Calculated properties

Q: What does r2SCAN+rVV10 give for Fm-3m Co2MnSi(111) on I4/mcm CsN3(100)?
A: The smallest cross-interface atomic separation is 1.96 angstrom.